When C on B's site next to a vacancy of N in h-BN in P63/mmc (at the measured lattice, charge +1, spin 1/2, about C2v symmetry, nucleus: B with 3 N at 1.44 to 1.45 Å, 5.16 Å from the atom with the most spin, mean of 2 alike) is calculated with r2SCAN on HSE06 geometries (remark: in a test radical the isotropic part was over 25% off the all-electron value), the ¹¹B isotropic HFCC is 8.40 MHz and the ¹¹B anisotropic hyperfine constant b (A∥ = a + 2b) is 1.05 MHz.